OCH3-functionalized α-cristobalite SiO2(101) (4.9 groups nm⁻²), reaction OMe* + SiMe3(NMe2) → NMe2* + SiMe3(OMe) (SiMe3(NMe2) = (dimethylamino)trimethylsilane), surface cell area 1.63 nm²
functional: optB88-vdW//r2SCAN+rVV10
remark: r2SCAN+rVV10 missed its lab check on barriers; a lower, reacted state exists
activation barrier relative to the adsorbed state: 1.83 eV

hydrogen-passivated Si(100)-2×1 surface with one hydrogen atom on each dimer atom, etch step (*O)2(*SiH)SiH + HCl(g) → (*O)(*SiH)SiHCl + *OH (HCl breaking the Si-O back bond; O inserted in two of its back bonds), cell area 1.18 nm²
functional: HSE06-D3(BJ)//r2SCAN+rVV10
remark: r2SCAN+rVV10 missed its lab check on barriers
Ea (from the adsorbed state): 0.66 eV
transition-state energy relative to the separated reactants: 0.34 eV
reverse barrier: 0.48 eV
largest energy rise from any state to a later one on the reaction profile (overall barrier): 0.66 eV